DFT results

Crystal, System, Method, Remark, "Core-level Ga 2p3/2 binding energy (from the vacuum level of the adsorbate-free surface, calibrated to one measured line) [eV]"
non-crystalline InGaZnO4 carrying 6.9 OH per nm² of surface, "Ga atom (bonded to 3 C, and to O of the surface) of intact adsorbed GaMe3, coverage = 0.86/nm2", PBEsol ΔSCF on r²SCAN+rVV10 geometries, "its lab check passed, but had no case like this; one small patch, and a learned potential made the glass; the surface is metastable, as it has a lower form; its calibration, in a metal, may not carry over; at best metastable, as a reacted form is lower", 1120.92